First-principles data

| Formula | Space group | Case | Theory | Result |
|---|---|---|---|---|
| Ni3Sn2Sb2 (001) surface | C2/m | slab thickness = 15.5 Å | PBE | surface energy σ 0.64 J m⁻² |
| Mn2GaAlSn2 | P4mm | neutral Sn-on-Ga antisite, 24-atom cell | r2SCAN | DOS within ~0.4 eV of E_F 0.452 states/eV per atom; spin polarization ratio near the Fermi energy -30.89 %; maximum local spin moment 3.438 Bohr magnetons |